DFT results

Task: estimate the DFT (PBE) result for a TiGeSi(001) slab (C2/c, #15) (4.3 Å film).
Answer: surface energy 1.53 J/m²